DFT results

crystal, space group, system, functional, remark, net magnetization [μ_B/atom]
MgCu₅O₆, "Cm, no. 8", -, DFT (PBE), -, 0.14
Y₂MnCoO₆, "P-6m2, no. 187", -, hybrid DFT (HSE06), not the ground state, 0.60
Nb₃VO₈, "Cmmm, no. 65", -, DFT (PBE), -, 0.28
FePO4, Cmcm, spins alternating (001) planes, DFT (LDA), -, 0.00
ordered Ba₀.₅Ca₀.₅MnO₃, "P4/mmm, no. 123", -, hybrid DFT (HSE06), not the ground state, 0.60
FePdCo₂, "I4/mmm, no. 139", -, DFT (LDA), -, 1.57
MnZn₃, "P6₃/mmc, no. 194", -, RPBE, -, 0.77
Co2GeSi, P4/mmm, -, DFT (LDA), -, 0.18